First-principles data

- ScZrN (space group P$\bar{6}$m2, No. 187): r2SCAN V/N 15.9 Å3/atom
- NbVF$_6$ (space group I4/mmm, No. 139): PBEsol formation energy per atom -2.79 eV per atom
- Zr3MoCN3 (space group Amm2): HSE06 theoretical band gap 0.00 eV
- Ag$_4$TiTe$_4$ (space group I$\bar{4}$2m, No. 121), (110) plane strained biaxially by -1.5%: r2SCAN E$_{strained}$ − E$_{unstrained}$ 2.844 meV per atom, average in-plane stress (σ$_{xx}$ + σ$_{yy}$)/2 (tensile > 0) -1.050 GPa
- ordered In$_2$STe$_{1.5}$Se$_{0.5}$ (space group P1, No. 1), (010) plane strained biaxially by -2%: HSE06 lowest zone-centre optic mode frequency (negative when imaginary) 35.02 cm^-1
- Li$_2$AgCl$_3$ (space group Immm, No. 71): PBEsol theoretical minimum direct energy gap 3.089 eV
- K2TiCl2I4 (space group C2/m): PBEsol theoretical minimum direct energy gap 0.706 eV
- TiNbNi (space group I4mm): r²SCAN+rVV10 formation energy per atom -0.18 eV per atom
- RhCu (space group P4mm): PET-OMat-S (machine-learned potential) lowest zone-centre optic mode frequency (negative when imaginary) 79.42 cm^-1
- TiTa$_3$Si$_2$ (space group Fmm2, No. 42), (001) plane strained biaxially by +1.5%: PBEsol V/N 15.9 Å3/atom
- scheelite-type YVO$_4$: PBEsol theoretical minimum direct energy gap 2.720 eV; vs observed: YVO4 (I41/amd): band gap = 3.5 eV (host of activated phosphor)
- ordered Si$_{0.1}$Ge$_{0.9}$ (space group Cm, No. 8): HSE12s theoretical band gap 0.91 eV
- Ba$_2$CuZnSn$_2$ (space group P$\bar{6}$m2, No. 187): optB88-vdW density of states within about 0.2 eV of the Fermi energy 0.595 states/eV per atom
- Mg2V2O7 (space group C2/m): LDA formation energy per atom -2.74 eV per atom; vs observed: Mg2V2O7 (phase not stated): formation enthalpy = -2842.2 kJ/mol (298 K)
- NaCaLaBr$_6$ (space group P3, No. 143), cell parameters taken from NaSrLaBr$_6$: evGW@r²SCAN theoretical band gap 7.01 eV
- V$_2$ReCuAs$_2$ (space group Imma, No. 74): PBEsol (remark: doubtful: the cell and its end members may not have kept one structure) E$_{mix}$ (ref. VCuAs and VReAs, both P4/nmm) -49.03 meV per atom
- V$_2$MoFe (space group F$\bar{4}$3m, No. 216): MS2 density of states within about 0.2 eV of the Fermi energy 0.592 states/eV per atom, mean Fermi speed 2.471 10⁵ m/s, highest spin magnetic moment among all atomic sites 0.546 μ_B
- Zr2InB2 (space group Cmmm): HSE06 theoretical band gap 0.00 eV
- PdNiP (space group P$\bar{6}$2m, No. 189): r2SCAN crystal density 8.702 g/cc, mean nearest-neighbour distance 2.330 Å, lattice parameter a 5.983 Å, c-axis length 3.621 Å, P-site bond length averaged over the 9 nearest neighbours 2.439 Å
- CsSrSb (space group P4/nmm, No. 129): PBEsol mean long-wavelength refractive index 2.525
- Nb$_3$Pt$_2$ (space group I4/mmm, No. 139): PBEsol formation energy per atom -0.54 eV per atom
- RuIrGeSi (space group P4mm, No. 99): HSE06 density of states within about 0.2 eV of the Fermi energy 0.326 states/eV per atom, mean Fermi speed 6.889 10⁵ m/s
- MgCdZnSeS2 (space group C2): r2SCAN formation energy per atom -1.10 eV per atom
- CH$_2$ClF (space group P2$_1$, No. 4), under 2 GPa: r²SCAN+D3(BJ) (remark: without LO-TO splitting) highest-frequency Γ mode without LO–TO splitting 3226 cm^-1
- BaZrO$_3$ (space group I4/mcm, No. 140), under +4.5% shear between [110] and [001]: HSE06 theoretical band gap 4.55 eV; vs observed: unstrained BaZrO3 (cubic perovskite, Pm-3m): band gap = 5.3 eV
- Ca$_2$MgNSb (space group P4/mmm, No. 123): LDA elastic tensor component C$_{44}$ 70.25 GPa, Poisson's ratio (Voigt–Reuss–Hill average) 0.182, aggregate compressional wave velocity V$_P$ 6.127 km s⁻¹, transverse acoustic velocity v$_T$ in polycrystalline form 3.819 km s⁻¹, Θ$_D$ (elastic) 465.2 K
- TiPdPb (space group F$\bar{4}$3m, No. 216): PBEsol (remark: without LO-TO splitting) highest-frequency Γ mode without LO–TO splitting 203 cm^-1
- KNaMg2Bi2 (space group P4mm): PET-MAD-S 1.6 (machine-learned potential) incompressibility 23 GPa
- Ba$_2$Cd$_2$In (space group Immm, No. 71): r2SCAN formation energy per atom -0.42 eV per atom
- Pb4CaTe5 (space group I4/mmm): HLE16 theoretical minimum direct energy gap 1.748 eV
- ordered Cd$_{0.8}$Hg$_{0.2}$S$_{0.8}$Te$_{0.2}$ (space group Imm2, No. 44), (001) plane strained biaxially by +1%: Stillinger-Weber (force field) E$_{strained}$ − E$_{unstrained}$ 1.494 meV per atom, average in-plane stress (σ$_{xx}$ + σ$_{yy}$)/2 (tensile > 0) 0.888 GPa
- Mg$_2$Ge (space group P4/nmm, No. 129): PBEsol room-temperature resistivity 31.7 μΩ·cm